Simulation summary

orthorhombic SrCu (Pnma, No. 62) by r²SCAN → N(EF) 0.54 per eV per atom
LaPdAgSi2 (I-4m2) by r²SCAN → La 5d contribution to N(EF) in states per eV per La atom 0.50, La 4f contribution to N(EF) in states per eV per La atom 0.082, Pd 4d contribution to N(EF) in states per eV per Pd atom 0.24, Ag 4d contribution to N(EF) in states per eV per Ag atom 0.078, Si 3p contribution to N(EF) in states per eV per Si atom 0.33
elpasolite Cs₂KCrF₆ by r2SCAN+U → net magnetization 0.30 Bohr magnetons per atom
rhombohedral CaCo₃ (R3̄m, No. 166) by r²SCAN → Ca 3d contribution to N(EF) in states per eV per Ca atom 0.19, Co 3d contribution to N(EF) in states per eV per Co atom 0.51
Y2RuB6 (Pbam) by r²SCAN → interband contribution to ε2 at 3 eV 16, interband contribution to ε2 at 5 eV 9.2
orthorhombic Ni₂CoSe₂ (Ibam, No. 72) by r²SCAN → cell volume per atom 13.8 Å^3/atom
tetragonal MgZr₅Ru₄ (P4/mmm, No. 123) by r²SCAN → plasma frequency ωp 2.75 eV, Fermi-surface rms average of vF 4.42 ×10⁵ m/s, resistivity–mean free path product (ρλ) 32.7 ×10⁻¹⁶ Ω m², lowest Drude plasma frequency 1.72 eV, maximum plasma frequency 3.13 eV, resistivity–mean free path product along the best axis 25.8 ×10⁻¹⁶ Ω m²
tetragonal Sc₂RuAl (P4/mmm, No. 123) by r²SCAN → dNN(Sc–Al) 2.84 Å, dNN(Sc–Ru) 2.84 Å
tetragonal Sc₅SbTe₄ (I4/m, No. 87) by r2SCAN+rVV10 → volume-specific absorption cross-section σ_abs/V of a small sphere in H₂O (400–700 nm) 14 μm²/μm³, volume-specific absorption cross-section σ_abs/V of a small sphere in H₂O (700–1350 nm) 19 μm²/μm³
orthorhombic La₂Au₃Ga₅ (Ibam, No. 72) by r²SCAN → Ga 4s orbital occupancy per atom 1.2, barycentre of the filled part of the Ga 4s band referenced to the Fermi energy -6.58 eV, Ga 4p orbital occupancy per atom 2.2, barycentre of the filled part of the Ga 4p band referenced to the Fermi energy -3.16 eV
orthorhombic In₂S₃ (Imm2, No. 44) by r2SCAN+rVV10 shifted to the HSE06 gap → index of refraction along a at a wavelength of 589 nm 2.52, index of refraction along b at a wavelength of 589 nm 2.54, refractive index for 589 nm light polarised parallel to the c-axis 2.58 [expt.: In2S3 (γ, P-3m1): refractive index 2.84 (300 K, Sb-doped)]
tetragonal WCo₈ (I4/mmm, No. 139) by r²SCAN → saturation magnetisation μ_0M_s 1.42 T, spin polarization of the density of states at the Fermi level -33 %
monoclinic TiNbO₄ (P2₁/c, No. 14) by r2SCAN+U → elastic stiffness C46 -54.9 GPa
rhombohedral Sc₃Fe₂Co₇ (R3̄m, No. 166) by r²SCAN → cell volume per atom 13.5 Å^3/atom
Cs3LiCu2Br8 (C2/m) by r2SCAN+U+rVV10 → dNN(Cu–Br) 2.31 Å, dNN(Li–Br) 2.70 Å, dNN(Cs–Br) 3.49 Å
monoclinic Sr₂CuCl₆ (P2₁/c, No. 14) by r2SCAN+rVV10 → energy above the convex hull 6 meV/atom, cohesive energy 3.98 eV/atom, calculated density 3.42 g/cc